Compound; Symmetry; Case; experiment; Theory; Remark; Work function Φ [eV]
PbSb2Te4; -; Al substituting for Pb in a sheet, 1 in 4; -; MS2; -; 4.5
(100)-oriented TiHfSi2 surface; Pmn2_1; film thickness 5.6 Å; -; DFT (PBE); -; 3.9
SnZrTe4; P2/m; free-standing 2D crystal, 2-layer-thick film; -; PBE+D3(BJ); -; 5.2
(10-10)-oriented titanium monosulfide surface; P6_3/mmc; film thickness 5.5 Å; -; DFT (r2SCAN); -; 4.0
(0001)-oriented C40 tantalum disilicide surface; -; film thickness 11.0 Å; TaSi2 (P6222): work function 4.71 eV (298 K); DFT (PBEsol); -; 4.3
(001)-oriented manganese ditelluride surface; Fd-3m; film thickness 10.9 Å; -; DFT (PBE); -; 4.9
(110)-oriented CuNi surface; C2/m; film thickness 4.7 Å; -; DFT (PBEsol); -; 4.5
Ta2TiC3; Immm; (001) surface, 14.0 Å film; -; DFT-LDA; -; 4.3
(001)-oriented beta-molybdenum monoboride surface; -; film thickness 9.2 Å; -; WC; -; 4.4
(001)-oriented orthorhombic platinum silicide surface; -; film thickness 5.9 Å; PtSi (Pnma): work function 5.4 eV (300 K); BLYP; -; 4.3
(110)-oriented Ru2GeSi surface; P4/mmm; film thickness 8.3 Å; -; DFT (PBEsol); -; 4.9
(010)-oriented TiZrSi4 surface; Amm2; film thickness 7.2 Å; -; DFT (PBEsol); -; 4.4
CoFe; Pm-3m; (110) surface, 5.9 Å film; -; DFT (PBE); -; 3.9
PbIn; -; (010) thin film, ~10 Å thick ({110} of the parent cubic lattice), outermost In replaced by Sn; -; DFT-LDA; -; 4.0
CuSnO2; P4mm; free-standing 2D crystal, 3-layer-thick film; -; optB86b-vdW+U; doubtful; 5.4
VReSi4; C2/m; (100) surface, 15.4 Å film; -; DFT (PBEsol); -; 4.5